Simulation summary

Ge3C2 (I-4m2), neutral Ge vacancy (site 4 of 4), 50-atom cell, Ge-rich; DFT-PBEsol; formation energy -4.89 eV
Sc5Pd4Zn (101) surface (P4/mmm, tetragonal), 9.6 Å film; r²SCAN+rVV10; surface energy 1.95 J/m2
Zr2CoGe2 (010) surface (C2/m, monoclinic), 3.9 Å film; DFT-r2SCAN; calculated band gap 0.00 eV
BaLa2O2 (101) surface (I4/mmm, tetragonal), 12.2 Å film; MACE-MPA-0 (machine-learned potential); surface energy 0.43 J/m2
Ni6Cu5Al (001) surface (Immm, orthorhombic), 10.7 Å film; DFT-r2SCAN; calculated band gap 0.00 eV
Ta5NbMo6 (Immm, orthorhombic); r²SCAN+SOC; density of states within about 0.4 eV of the Fermi level 0.732 states/eV per atom
RuCo2Al, (110)-oriented film, about 8 Å thick; HSEsol; magnetic moment 1.28 μB/atom
CsNaPb2Br6 (R3, rhombohedral), neutral Br vacancy (V_{Br}) (site 2 of 2), 30-atom cell; mBEEF; net spin moment of the cell 1 μB; largest spin moment on one atom 0.288 μB